Calculated properties

## Os in P63/mmc, free-standing 0.95 nm diameter [10-10] nanowire, 24 atoms per repeat, 300 K, current along the wire
RPBE on rescaled r2SCAN geometries results
remark: not checked against measurements; functionals differ widely on its moments
ballistic conductance: 5.95 G₀
G_ballistic/A: 0.638 ×10¹⁵ S/m²
ballistic conductance per unit area relative to bulk: 0.571
σ/σ_bulk (same constant τ): 0.191
percentage of ballistic conductance carried by majority-spin electrons: 50 %

## Si(100)-(2×1), with one H on each dimer atom, surface Si atom (bonded to H and 2 Si, and to S of the adsorbate; 0.1 Å above the adsorbate-free surface's top heavy atom; one of 2 alike) beside adsorbed atomic S, coverage 0.85 per nm²
r2SCAN+rVV10 results
remark: a bond of the surface opens
Si–H bond length: 1.49 Å
bonded Si–Si distance: 2.35 Å
distance from surface Si to the bonded S atom of the adsorbate: 2.16 Å

## near-interface V_N in a pseudomorphic Al0.25Ga0.75N/GaN(0001) heterostructure, 4.1 Å into the Al0.25Ga0.75N from interface 2, the N face, (000-1), of GaN against Al0.25Ga0.75N, at a site bonded to 1 Al + 3 Ga
DFT (r2SCAN) results
remark: one site in one model; the same calculation in HSE06 missed its lab check
effective correlation energy U_eff at charge state +2: -0.02 eV
effective correlation energy U_eff at charge state +1: 2.59 eV
effective correlation energy U_eff at charge state 0: 0.27 eV

## the aqueous conversion of [InCl4(H2O)2]⁻ (distorted octahedral, singlet) to [InCl4(H2O)]⁻ (trigonal bipyramidal, singlet), balanced by liquid water
PBE0-D3(BJ)/SMD//B3LYP-D4 with no outer waters results
remark: not checked against measurements
standard free energy change ΔG° at 25 °C: -8.9 kJ/mol

## V_O in a-Ga2O3, independent structural model 7 with 180 atoms
HSE06 (relaxed in HSE06) + transition-state theory with r2SCAN prefactors results
remark: a learned potential made the glass; not checked against measurements; corrected for the glass's own relaxation
log10 of the defect diffusion coefficient in cm²/s for charge state +2 at 100 °C: -21.9
log10 of the defect diffusion coefficient in cm²/s for charge state +2 at 200 °C: -17.4
log10 of the defect diffusion coefficient in cm²/s for charge state +2 at 300 °C: -14.6
log10 of the defect diffusion coefficient in cm²/s for charge state +2 at 400 °C: -12.6

## amorphous form of InGaZnO4, O atom (bonded to 1 In, 1 Ga and 1 Zn at 1.86 to 2.13 Å), defect-free, melt-quenched sample 8
HSE06 on r2SCAN geometries results
remark: such values missed their lab check; a learned potential made the glass
¹⁷O quadrupole coupling constant (C_Q): -4.37 MHz

## a stack of SiO2 on Si(111), interface 1
DFT (r2SCAN) results
remark: one small model of the interface; the same calculation in HSE06 missed its lab check
valence band offset of silicon with amorphous SiO2, as VBM of silicon minus VBM of the amorphous SiO2: 2.93 eV
conduction band minimum of amorphous SiO2 relative to the Si conduction band minimum: 2.67 eV

## gas-phase dissociative ionization e⁻ + MoO2(Me-amd) → MoO(Me-amd)⁺ + O + 2 e⁻, Me-amd: N,N'-dimethylacetamidinato
r2SCAN-D4//ωB97X-D3(BJ) results
remark: not checked against measurements
reaction threshold energy from thermochemistry at 0 K: 13.52 eV

## Ir in Fm-3m, free-standing 1.73 nm thick (100) film, 9 monolayers, 300 K, transport along [001]
RPBE on rescaled r2SCAN geometries results
remark: not checked against measurements
ballistic conductance per unit width for a Fermi level shift of -0.2 eV: 37.0 G₀/nm
ballistic conductance per unit width for a Fermi level shift of -0.1 eV: 35.5 G₀/nm
ballistic conductance per unit width for a Fermi level shift of +0.1 eV: 39.8 G₀/nm
ballistic conductance per unit width for a Fermi level shift of +0.2 eV: 40.7 G₀/nm

## gaseous Ir(CO)(PF3), name: carbonyl(trifluorophosphine)iridium
ωB97M-V//ωB97X-D3(BJ) results
remark: not checked against measurements
IE_v: 8.39 eV

## the aqueous cleavage of the Si-Si bond of SiH2-Si on an edge of a ten-atom cage cut from silicon and capped with H, as on a (100) face (a cluster model of silicon) by HF, 3 further explicit waters, etchant at 1 mol/L, direct path with no adduct
r2SCAN-D4/SMD//B3LYP-D4 results
remark: this method missed its lab check; the change with temperature is unreliable
log10(k_Eyring/s⁻¹) per bond at 80 °C with 1 mol/L etchant: -4.3

## dried amorphous SiO2 with 1.4 × 10¹⁴ free OH/cm² and strained, exposed surface Si, reaction Ge2H6 → GeH3* + GeH3* (opening one of the surface's Si-O bonds), supercell area of 1.45 nm²
HSE06-D3(BJ)//r2SCAN+rVV10 results
remark: r2SCAN+rVV10 missed its lab check on barriers; one patch of a glass that a learned potential made; the slab has a lower form
activation energy Ea referenced to the adsorbed state: 1.38 eV
ΔE‡ relative to the separated reactants: 0.69 eV

## Ru(0001), with a quarter layer of O in hcp hollows (2×2), N atom (bonded to H, C and N) of intact adsorbed benzotriazole, coverage 0.99 per nm²
PBEsol ΔSCF on r2SCAN+rVV10 geometries results
remark: not checked against measurements
core-level N 1s binding-energy shift (relative to N bonded to H, C and N in gaseous benzotriazole, after adding the adsorbate-free surface's work function): -1.11 eV

## the reaction CH2C(N)CHO* → CH2C(N)CO* + H* on Cu(111)
RPBE//rev-vdW-DF2 results
energy barrier for the surface reaction from the adsorbed initial state: 1.48 eV

## fluorinated α-Al2O3(0001), θ(F) = 10.2 nm⁻², reaction Al(NMe2)3* → Al vacancy + Al(NMe2)3(g) at a top Al atom (originally bonded to 3 F and 3 O), restructured surface, 1.37 nm² supercell
ωB97M-V//r2SCAN+rVV10 results
remark: not checked against measurements; a state may be metastable; the starting site has a lower form; the surface has many rebuilt forms, and lower ones may exist
desorption energy (E_des) of the etch product: 6.01 eV

## Cl at the coincidence interface of Rh(111) with two sheets of graphene, one solute atom per 0.81 nm², matched at 13:16 surface cells, rotated by 13.9°, graphene strained by -1.6% and -1.6%
rev-vdW-DF2 results
remark: the same calculation in r2SCAN missed its lab check; an idealized interface, with no sites tried inside the graphene
Rice-Wang cohesion enhancement per segregant atom on the graphene fracture face (negative values indicate embrittlement): 0.59 eV